Simulation summary

Q: What does optB88-vdW give for ZrSeTe (space group R3m) (on the lattice of MoSeTe)?
A: The density of states within about 0.2 eV of the Fermi level is 0.944 states/eV per atom and the mean Fermi velocity is 2.868 10⁵ m/s.